Computed values

Within PBEsol+DMFT, TiZr₂HfN₂ in No. 38 is found to have a maximum long-time d-shell magnetic moment in the paramagnetic phase of 0.079 Bohr magnetons, a largest instantaneous d-electron local moment of 1.503 Bohr magnetons and a ratio of the quasiparticle effective mass to the band mass of 1.055.

W₂NiLa₂Sr₂O₁₂ in No. 166 (at 5 GPa) was studied in PBEsol+DMFT, where its maximum long-time d-shell magnetic moment in the paramagnetic phase equals 1.807 Bohr magnetons and its largest instantaneous d-electron local moment equals 1.867 Bohr magnetons.

Within PBEsol+DMFT, FeSi in Pm-3m is found to have a maximum long-time d-shell magnetic moment in the paramagnetic phase of 0.094 Bohr magnetons, a largest instantaneous d-electron local moment of 1.551 Bohr magnetons and a ratio of the quasiparticle effective mass to the band mass of 1.292.

Within PBEsol+DMFT, WTa2Co in R-3m is found to have a maximum long-time d-shell magnetic moment in the paramagnetic phase of 0.314 Bohr magnetons, a largest instantaneous d-electron local moment of 1.479 Bohr magnetons and a ratio of the quasiparticle effective mass to the band mass of 1.221.

Ti₂Pb₂O₅ in No. 47 was studied in PBEsol+DMFT (remark: doubtful: differences from other cells or methods may come from unequal k-meshes, smearings or other settings), where its maximum long-time d-shell magnetic moment in the paramagnetic phase equals 0.110 Bohr magnetons, its largest instantaneous d-electron local moment equals 1.269 Bohr magnetons and its ratio of the quasiparticle effective mass to the band mass equals 1.081.

OsMnBaO₆ in No. 162 was studied in PBEsol+DMFT, where its maximum long-time d-shell magnetic moment in the paramagnetic phase equals 2.813 Bohr magnetons and its largest instantaneous d-electron local moment equals 3.067 Bohr magnetons.

Within PBEsol+DMFT, Fe6BGe2 in P-62m is found to have a maximum long-time d-shell magnetic moment in the paramagnetic phase of 1.609 Bohr magnetons, a largest instantaneous d-electron local moment of 2.192 Bohr magnetons and a ratio of the quasiparticle effective mass to the band mass of 3.735.

CdLi₂Co₆Si₃ in No. 65 (on the lattice of Co6Zn2CdSi3) was studied in PBEsol+DMFT, where its maximum long-time d-shell magnetic moment in the paramagnetic phase equals 0.205 Bohr magnetons, its largest instantaneous d-electron local moment equals 1.337 Bohr magnetons and its ratio of the quasiparticle effective mass to the band mass equals 1.512.